Computed values

CCSD(T) with measured sublimation enthalpies gives the reaction MoF6(g) + 6 Zn(C2H5)2(g) → Mo(s) + 6 Zn(C2H5)F(g) + 6 C2H4(g) + 3 H2(g) a ΔH_298K for the reaction of 0.91 eV.
dielectric-dependent range-separated hybrid r²SCAN gives substrate-free 1L h-BN with one adsorbed S atom (remark: such values missed their lab check) a (1+/0) donor level above the valence band of 1.03 eV, a (+1/0) transition level referenced to vacuum of -6.82 eV, a (0/1−) acceptor level above the valence band of 4.82 eV and a (0/-1) transition level referenced to vacuum of -3.03 eV.
hybrid DFT (HSE06) predicts that Gd on Mg's site in MgO (Fm-3m) (charge +1) has a Gd–O distance to the 6 nearest O neighbors of 2.20 Å and a stretching force constant between gadolinium and each of its 6 nearest oxygen atoms of 7.0 eV/Å².
DFT (r2SCAN) gives charge-compensated Ca-doped HfO2, space group Pbcn (No. 60), 3.12% cation-site doping, 1.56% of O sites vacant (on a (111) polar-phase template at +3% epitaxial strain, in its own energetically favored orientation, one Hf31CaO63 quasirandom configuration) (remark: not checked against measurements) a shortest lattice parameter of the pseudocubic cell of 5.037 Å, a pseudocubic lattice parameter b_pc, with a_pc ≤ b_pc ≤ c_pc of 5.220 Å and a long-axis lattice parameter of the pseudocubic cell of 5.573 Å.
ωB97M-V with measured sublimation enthalpies and rev-vdW-DF2's formation energy of the solid predicts that the reaction 3 Ir(acac)3(g) + 7/2 H2(g) + 5 SiH4(g) → Ir3Si5(s) + 9 CH3CHCH2(g) + 9 CH2CO(g) + 9 H2O(g) (acac: acetylacetonate) (remark: this method missed its lab check) has a ΔH_298K for the reaction of 1.81 eV.
r²SCAN+rVV10 gives the reaction Hf(OtBu)4 → Hf(OtBu)3* + OtBu* (Hf(OtBu)4 = tetrakis(tert-butoxo)hafnium) at a full inhibitor layer of ethanol (bound by EtOH → C2H5O* + ½ H2; 6.7 per nm²), less one molecule per cell, on clean (110) facet of W (supercell area of 1.48 nm²) (remark: not checked against measurements; a product has no bond to the surface, and might desorb; includes a rearrangement of the surface; the inhibitors move aside, over an unknown barrier; the reference layer relaxed to a lower form) an energy of the adsorbed products relative to the separated reactants of 0.90 eV.
ωB97M-V//ωB97X-D3(BJ) gives electron ionization of gaseous AlCl(OH2) with neutral loss of AlCl to leave H2O⁺ and 2 free electrons (remark: not checked against measurements) a 0 K thermochemical limit for the reaction of 12.79 eV.
HSE06 + a hydrogenic model with r²SCAN's band mass predicts that a Mg(i) center in ordered inverse spinel zinc orthostannate (No. 91) (remark: a lower state may be missing; the host's gap may be too narrow; this method missed its lab check) has a (1+/0) donor level above the valence band of 3.30 eV and a (1+/0) donor level below the conduction band of 0.03 eV.
HSE06 (relaxed in HSE06) predicts that a substitutional fluorine impurity (F_O) in an amorphous oxide of In and Ga in the atomic ratio 1:1 (at the oxygen site whose three bonds to indium measured 2.05, 2.06 and 2.09 Å before defect formation) (remark: a learned potential made the glass; not checked against measurements; one site in one model) has an O vacancy filling energy relative to ½F2 (q = 0 empty, q = +1 filled, E_F at the CBM, negative if exothermic) of -3.77 eV and an O vacancy filling energy relative to ½F2 (q = +2 empty, q = +1 filled, E_F at the CBM, negative if exothermic) of -5.05 eV.
DFT (r2SCAN) predicts that an O atom (bonded to 1 In, 1 Ga and 1 Zn; 2.83 Å from the defect) (the lower in coupling of 2 such) at an O vacancy holding two H (charge 0; as two H on metals; the missing O was bonded to 3 In and 1 Ga; nearest metals Ga at 1.9 Å, In at 2.3 Å, In at 2.4 Å, In at 2.8 Å and In at 3.6 Å) in amorphous InGaZnO4 of low density (5.53 g/cm³) (remark: such values missed their lab check; a learned potential made the glass; includes a lasting rearrangement of the glass; the sign means little, as η is near 1) has a ¹⁷O quadrupole coupling C_Q (eQV_zz/h) of -4.83 MHz and an EFG tensor asymmetry of 0.96.
harmonic transition-state theory on r²SCAN+rVV10//rev-vdW-DF2 predicts that the elementary step NH2NH* → NHNH* + H* on F-covered Ru(0001) with 9.8 preadsorbed F atoms per nm² (A = 1.02 nm²) (remark: the same calculation in rev-vdW-DF2 missed its lab check on clean surfaces' barriers) has a log10(k_1/s⁻¹), forward step, T = 200 °C of -7.7, a log10(k_1/s⁻¹), forward step, T = 300 °C of -3.9, a log10(k_1/s⁻¹), forward step, T = 400 °C of -1.2 and a log10 of the site-normalized backward rate constant in s⁻¹ at unit coverages, 300 °C of 2.7.
r²SCAN+rVV10 gives the reaction [C2H3O2]* + Ru(EtCp)(NC4H4) → EtCp* + [C2H3O2]Ru(NC4H4) (Ru(EtCp)(NC4H4) = (ethylcyclopentadienyl)(pyrrolyl)ruthenium) at a full inhibitor layer of acetic acid (bound by AcOH + OH* → C2H3O2* + H2O; 3.4 per nm²) on OH-terminated amorphous SiO2 (4.1 OH nm⁻²) (supercell area of 1.45 nm²) (remark: not checked against measurements; one patch of a glass that a learned potential made; the by-product is still bonded; the slab has a lower form) an energy of the byproduct-bound intermediate relative to the separated reactants of 1.46 eV.
r²SCAN+rVV10//rev-vdW-DF2 gives PF3* -> PF2* + F* on PtSi(011) with Si termination, in the b < a < c setting (remark: not checked against measurements) a ΔE_r (each adsorbed species calculated separately) of -1.45 eV.
DFT (r2SCAN) gives an O atom (bonded to 3 In and 1 Zn; 2.92 Å from the defect) at interstitial H (charge -1; as a hydroxyl; nearest metals Zn at 2.3 Å, In at 2.5 Å, In at 2.6 Å, In at 2.6 Å and In at 2.8 Å) in amorphous In-Ga-Zn oxide (In:Ga:Zn = 4:1:1) (remark: such values missed their lab check; a learned potential made the glass; it may ionize in a larger cell; metals trap two of the electrons, and in HSE06 such forms are almost never as stable as charge +1) a ¹⁷O quadrupole coupling C_Q (eQV_zz/h) of 1.56 MHz and an EFG tensor asymmetry of 0.66.
DFT (r2SCAN) predicts that a free-standing 1.17 nm thick (110) film of Nb (Im-3m) (5 atomic layers, 300 K, current along [1-1-1]) (remark: not checked against measurements) has a ballistic electrical conductance per unit transverse length of 20.6 G₀/nm, a Sharvin conductance per unit cross section G_Sh/A of 1.36 ×10¹⁵ S/m², a ballistic G/A as a fraction of the bulk value of 0.736 and a conductivity relative to bulk at the same constant relaxation time of 0.607.
transition-state theory with Eckart tunneling on PBE0-D3(BJ)//ωB97X-D3(BJ) gives the gas-phase formation of Nb(OOH)F4 and HF from NbF5 and H2O2 by protonolysis (remark: the same calculation in ωB97M-V missed its lab check on rates) a log10 rate constant (cm3 molecule-1 s-1, 100 °C, high-P limit) of -17.2, a log10 rate constant (cm3 molecule-1 s-1, 200 °C, high-P limit) of -16.5, a log10 rate constant (cm3 molecule-1 s-1, 300 °C, high-P limit) of -15.9 and a log10 rate constant (cm3 molecule-1 s-1, 400 °C, high-P limit) of -15.5.